DFT results

According to MACE-MPA-0 (machine-learned potential), Mg substituting for Ga in GaAl3As2SbP [Pm] (1 in 4) has a ΔE_sub of 0.25 eV.
According to GGA-PBEsol, a Hg atom occupying a Ga lattice site (site 5 of 5) in GaVC2 [P1, #1] (1 in 10) has a theoretical energy of the lowest unoccupied state relative to the highest occupied state of 0.000 eV.